Calculations on CH$_3$NH* dissociation into CH$_3$* and NH* on Ru(0001) with rev-vdW-DF2 (remark: this method missed its lab check) yield an activation barrier from the adsorbed reactant of 1.28 eV. With r²SCAN+rVV10//rev-vdW-DF2, we obtain for CH$_3$C(ads) → CH$_3$(ads) + C(ads) on Mo(110) (remark: the same calculation in rev-vdW-DF2 missed its lab check) an activation barrier from the adsorbed reactant of 1.50 eV. Calculations on N$_2$H$_4$* dissociation to NH$_2$NH* + H* at the (111) surface of rhodium with rev-vdW-DF2 (remark: this method missed its lab check) yield an activation barrier from the adsorbed reactant of 0.83 eV and an energy of the transition state relative to the gas-phase reactant of -0.73 eV.